Calculated properties

Within SevenNet-l3i5 (machine-learned potential), the (0 0 1) AgTcO4 surface (space group I41/a) (11.1 Å film) is found to have a surface energy of 0.10 J/m2.
Within PBE, CaMgCuS3 (space group P-62m) is found to have a formation energy of -1.05 eV/atom.
Within r2SCAN, a neutral selenium monovacancy (V_Se) in a sheet of ordered GaSe0.5S0.5 (36-atom cell) is found to have a height between the outermost atoms of 4.908 Å, a mean outward shift of the defect site's first shell of neighbours of -0.277 Å and a largest shift of a host atom of 0.339 Å.
the (0001) hcp Ru surface (6.4 Å film) was studied in PBEsol, where its surface energy equals 2.93 J/m2.
Within PBEsol, Se substituting for N (site 2 of 4) in NbMoN2 (space group P3m1) (25% Se) is found to have a density of states within about 0.4 eV of the Fermi level of 0.507 states/eV per atom.
Within PBEsol, ordered Hf0.5Ti0.5N (space group P4/mmm) is found to have a volume of 10.5 Å³/atom.
The (10-10) surface of HfZr2N3 (space group P-3m1) (11.2 Å film) was studied in vdW-DF2, where its work function equals 3.66 eV.
The (11-20) surface of Ga2AlAs3 (space group P3m1) (8.1 Å film) was studied in HSE06, where its electron affinity equals 3.79 eV.